Calculations on Al4 Cu4 P12 Se4 Si7 [P-4] with r²SCAN with the gap of HSE06, with independent particles yield a maximum refractive index over all polarization directions at a wavelength of 1310 nm of 3.06. With r²SCAN with the gap of HSE06, with independent particles, we obtain for La1 Mg5 S11 Sb9 Se9 [Cm] a maximum refractive index over all polarization directions at a wavelength of 1310 nm of 2.97. With r²SCAN with the gap of HSE06, with independent particles, we obtain for Al6 Ga1 Sb7 [R3m] a maximum refractive index over all polarization directions at a wavelength of 1310 nm of 3.30. Calculations on Al1 Cu1 P4 Si2 [Pc] with r²SCAN with the gap of HSE06, with independent particles yield a maximum refractive index over all polarization directions at a wavelength of 1310 nm of 3.22.